Computed values

r2SCAN+rVV10 run on amorphous SiO2 with 4.1 OH per nm², reaction O-H* + Si(NCO)4 → O-Si(NCO)3* + HNCO, 1.45 nm² cell (remark: one patch of a glass that a learned potential made; the slab has a lower form) finished: lower bound for the imaginary normal-mode frequency of the first-order saddle point = 421 cm-1, ZPE(TS) − ZPE(separated reactants) = -0.09 eV
r2SCAN+rVV10 run on Si(111), with one H on each top Si atom, etch step (*Si)3SiH + H2O(g) + H2O(g) → (*Si)2SiH(OH) + *SiH + H2O(g) (H2O breaking the Si-Si back bond, with a second H2O as the proton's relay), 1.15 nm² cell finished: lower bound on the barrier's imaginary frequency along the reaction coordinate at the transition state = 1097 cm-1